Calculated properties

According to hybrid DFT (HSE06), the (110) surface of Hf5NbFe4 in P4/mmm (8.8 Å film) has an E_vac − E_F of 4.27 eV.